Calculations on the Co_Ru defect in ScHfRuNi in F4̄3m (1 out of 8) with r²SCAN yield a density of states within about 0.4 eV of the Fermi level of 0.650 states/eV per atom. With GGA-PBEsol, we obtain for SmMn₆Ge₆ in P6/mmm (remark: doubtful) a density of states within about 0.4 eV of the Fermi level of 1.138 states/eV per atom, a spin polarisation near the Fermi level of -32.00 % and a largest spin moment on one atom of 5.412 μB.